Calculated properties

AsCs₂GeSb (Pbam, No. 55) by hybrid DFT (HSE06) → computed VBM–CBM gap 1.14 eV
SbS2F7 (P1) by hybrid DFT (HSE06) → computed VBM–CBM gap 2.28 eV
Li2Sn3 (P4/mbm) by DFT (r2SCAN) → computed VBM–CBM gap 0.00 eV
barium hydride iodide (P4/nmm, No. 129) by G0W0 with spin-orbit coupling → computed VBM–CBM gap 4.49 eV
KSeTe (I-42d, No. 122) by r2SCAN+rVV10 → computed VBM–CBM gap 1.11 eV
CsAc2CuSeS3 (R3m) by hybrid DFT (HSE06) → computed VBM–CBM gap 2.54 eV
Ga2Si2O7 (P-1) by DFT (r2SCAN) → computed VBM–CBM gap 4.56 eV
RbCu2I3 (Cmcm) by hybrid DFT (HSE06) → computed VBM–CBM gap 3.60 eV
F₆In₂Ti (Fm-3m, No. 225) by G0W0 with spin-orbit coupling → computed VBM–CBM gap 5.69 eV
Li₂O₁₇Ti₈ (C2/m, No. 12) by hybrid DFT (HSE06) → computed VBM–CBM gap 4.65 eV
AcGaO₃ (R-3c, No. 167) by hybrid DFT (HSE06) → computed VBM–CBM gap 4.86 eV
NaP₂Re (P6₃/mmc, No. 194) by hybrid DFT (HSE06) → computed VBM–CBM gap 1.50 eV
N₂SeZr₂ (P6₃/mmc, No. 194) by DD-r2SCANH with spin-orbit coupling → computed VBM–CBM gap 1.23 eV
Cs₃NbO₄ (I-42m, No. 121), spin-unpolarized by DFT (r2SCAN) → computed VBM–CBM gap 4.05 eV
Br₃H₄In₂N (P-42m, No. 111) by DFT (r2SCAN) → computed VBM–CBM gap 2.29 eV
Br₃CdPZn₂ (Pm, No. 6) by r2SCAN+rVV10 → computed VBM–CBM gap 2.01 eV
Mo₂NaS₄ (C2/m, No. 12) by DFT (r2SCAN) → computed VBM–CBM gap 0.00 eV
Ag₂BaO₄ (I4₁/a, No. 88) by hybrid DFT (HSE06) → computed VBM–CBM gap 2.47 eV
K3CuMo2O8 (P21/c) by hybrid DFT (HSE06) → computed VBM–CBM gap 3.29 eV
F₄MgTl₂ (I4/mmm, No. 139) by hybrid DFT (HSE06) → computed VBM–CBM gap 4.70 eV
GaIr₂Lu₂ (Immm, No. 71) by r2SCAN+rVV10 → computed VBM–CBM gap 0.00 eV
Cs2SnBiAs (Ima2) by hybrid DFT (HSE06) → computed VBM–CBM gap 1.11 eV
Bi₂BrTe (R-3m, No. 166) by hybrid DFT (HSE06) → computed VBM–CBM gap 0.05 eV
Ba2TiO4 (Fmm2) by DFT (r2SCAN) → computed VBM–CBM gap 2.53 eV